DFT results

BiPPbSr2 (space group #11); r²SCAN+rVV10 shifted to the HSE06 gap; zero-frequency electronic refractive index 3.85; electronic dielectric constant 14.8; refractive index n (λ = 589 nm) 3.45; long-wavelength refractive-index anisotropy 1.361; birefringence Δn at 589 nm 2.083; photon energy at which the direct absorption coefficient reaches 1 μm⁻¹ 0.87 eV